Compound  Symmetry  System  Theory  Result
CFeHfV  I4mm  double counting: fixed, bands: pbesol, kelvin: 600  PBEsol+DMFT at 600 K with a fixed double counting, paramagnetic  energy gap from paramagnetic DMFT 0.0 eV; DMFT mass renormalization 1.87; γ_DMFT per f.u. 20.7 mJ/(mol K²); maximum persistent local magnetic moment along one axis in the paramagnetic state (DMFT) 0.77 μ_B; maximum DMFT instantaneous local moment √⟨m_z²⟩ 1.89 μ_B
Cu5Si2  P6_3cm  -  r2SCAN  E_form -0.02 eV per atom
LaN6NbTa2  Cm  -  r2SCAN  E_form -1.35 eV per atom
LaN  P6_3/mmc  -  r2SCAN  computed E_gap 0.59 eV